DFT results

Formula  Symmetry  System  Method  Remark  Result
tetragonal Hf2 Pt9 Ta1  P4/mmm  Zr_Hf center, substituted fraction x = 1/4  DFT-r2SCAN  -  density of states within about 0.4 eV of the Fermi level 0.602 states/eV per atom
hexagonal Co3N  -  Sb_Co center, substituted fraction x = 1/18  mBEEF  doubtful  density of states within about 0.4 eV of the Fermi level 0.582 states/eV per atom; spin polarisation near the Fermi level -16.42 %; net spin moment of the cell 16.37 μB; largest spin moment on one atom 1.537 μB
Ti2InN MAX phase  -  Se_N center, substituted fraction x = 1/8  DFT-HSE06  -  density of states within about 0.4 eV of the Fermi level 0.383 states/eV per atom
La3Rh2Ag2Ge4  Immm  -  r2SCAN+SOC  -  density of states within about 0.4 eV of the Fermi level 0.591 states/eV per atom